RPBE-D3//r2SCAN+rVV10 predicts that SiMe3(NHSiMe3) adsorbed on a free monolayer of WS2 (not dissociated, surface concentration 0.72E14 cm-2) (remark: not checked against measurements) has an adsorption energy, defined as E(adsorbate/surface) − E(surface) − E(free adsorbate) of -0.68 eV.
RPBE-D3//r2SCAN+rVV10 predicts that Sn(NMe2)4 adsorbed on fluorinated rutile TiO2(110), with 5.2 terminal F and 5.2 bridging F per nm² (coverage 0.87 per nm², intact) (remark: not checked against measurements; the gap nearly closes, so it's sensitive to the cell and method; depends on the slab's thickness; the surface is metastable, as it has a lower form) has an adsorption energy, defined as E(adsorbate/surface) − E(surface) − E(free adsorbate) of -1.40 eV.
HSE06-D3//r2SCAN+rVV10 predicts that EtSH adsorbed on bare 4H-SiC(11-20) (not dissociated, surface concentration 0.93E14 cm-2) (remark: the same calculation in r2SCAN+rVV10 missed its lab check; at best metastable, as a reacted form is lower in r2SCAN+rVV10) has an adsorption energy, defined as E(adsorbate/surface) − E(surface) − E(free adsorbate) of -1.70 eV.
r2SCAN+rVV10//rev-vdW-DF2 gives cyclo[CH(CH2CH3)CH2CH2CH2CH2] adsorbed on Al/Ru-terminated RuAl(110) (remark: the same calculation in rev-vdW-DF2 missed its lab check; the slab's lower magnetic state isn't used) an energy of adsorption (negative = exothermic) of -1.12 eV and a formation energy ΔEf with respect to gaseous CH4 and H2 of 4.14 eV.
RPBE//rev-vdW-DF2 predicts that H2O adsorbed on Ru(10-15) precovered with trimethylenemethane at 2.2 per nm² (1.35 nm² cell, tmm: trimethylenemethane) (remark: the same calculation in rev-vdW-DF2 missed its lab check on clean surfaces; the layer rearranges into a lower form than its reference; the search may have missed a lower arrangement of the layer) has an energy of adsorption (negative = exothermic) of -0.12 eV and a ΔΔE_ads vs. clean surface (positive = weaker binding) of 0.28 eV.
rev-vdW-DF2 predicts that CH3CCH* on Al-terminated NiAl(100) (remark: this method missed its lab check) has an energy of adsorption (negative = exothermic) of -2.89 eV and a formation energy ΔEf with respect to gaseous CH4 and H2 of 1.95 eV.
r2SCAN+rVV10//rev-vdW-DF2 gives Ir(C2H4)2(acac) adsorbed on Ir(211) precovered with 7.7 CO per nm² (1.82 nm² cell, acac: acetylacetonate) (remark: the same calculation in rev-vdW-DF2 missed its lab check on clean surfaces) an energy of adsorption (negative = exothermic) of -1.51 eV.
RPBE//rev-vdW-DF2 gives Ni(CO)4 adsorbed on Si-terminated NiSi2(111) precovered with 5.2 CO per nm² (1.15 nm² cell) (remark: the same calculation in rev-vdW-DF2 missed its lab check on clean surfaces) an energy of adsorption (negative = exothermic) of 0.30 eV and a ΔΔE_ads vs. clean surface (positive = weaker binding) of 0.10 eV.
optB88-vdW//rev-vdW-DF2 predicts that MoO2Br2 on the Si-terminated (110) surface of Mo3Si precovered with 7.4 Br/nm² (cell cross-section 1.35 nm^2) (remark: the same calculation in rev-vdW-DF2 missed its lab check on clean surfaces) has an energy of adsorption (negative = exothermic) of -0.50 eV.
optB88-vdW//rev-vdW-DF2 gives an atomic I adsorbate on Si-terminated t-WSi2(112) with 14.5 preadsorbed Si/nm² (cell cross-section 1.24 nm^2) (remark: the same calculation in rev-vdW-DF2 missed its lab check on clean surfaces; the search may have missed a lower arrangement of the layer) an energy of adsorption (negative = exothermic) of -2.80 eV and a ΔΔE_ads vs. clean surface (positive = weaker binding) of -0.04 eV.
ωB97M-V//r2SCAN+rVV10 gives ZrCl4 on AlN(0001), top Al atoms three-quarters OH-terminated and one-quarter H2O-terminated (not dissociated, surface concentration 1.00E14 cm-2) (remark: not checked against measurements; partly dissociated, with a bond stretched by over 18%; the slab has an unscreened polarization field; the surface is metastable, as it has a lower form; a bond of the surface opens) an adsorption energy, defined as E(adsorbate/surface) − E(surface) − E(free adsorbate) of -2.30 eV.
ωB97M-V//r2SCAN+rVV10 predicts that O2/Ge(111):Cl, with each top-layer Ge bonded to a single Cl (not dissociated, surface concentration 0.80E14 cm-2) (remark: not checked against measurements) has an adsorption energy, defined as E(adsorbate/surface) − E(surface) − E(free adsorbate) of -0.08 eV.